crystal & case & theory & remark & result \\
\hline
the reaction SiF2* → SiF* + F* on Si-terminated MnP-type RhSi(011) (axes b < a < c) & - & optB88-vdW//rev-vdW-DF2 & not checked against measurements & reaction energy for separately adsorbed reactants and products 0.12 eV \\
amorphous Si4O5N2 & reaction Si-O + H2O → Si-OH + H-O of one molecule with one Si-O bond, at one 1.65 Å bond picked for a low transition state, with the attacked Si bonded to 2 O and 2 N, and the leaving O to 2 Si at an angle of 91° to the bond & rev-vdW-DF2 on r2SCAN+rVV10 geometries & the same calculation in r2SCAN+rVV10 missed its lab check on reaction energies; a learned potential made the glass & E(product) − E(empty glass) − E(free molecule) -0.96 eV \\
reaction Si2H6* + I* → SiH3SiH2* + HI* on Si-terminated tetragonal MoSi2(112) & - & rev-vdW-DF2 & not checked against measurements & reaction energy for separately adsorbed reactants and products 0.63 eV \\
fluorinated anatase TiO2(101), with 5.2 terminal F and 5.2 bridging F per nm² & etch step *TiF2 + HCl(g) → *TiF2-Cl + H (on 1 F) (HCl splitting its H-Cl bond), in-plane cell area of 1.16 nm² & r2SCAN+rVV10 & not checked against measurements; other bonds change too; the product isn't quite the equation's & ΔE (separated reactants → product) 0.01 eV \\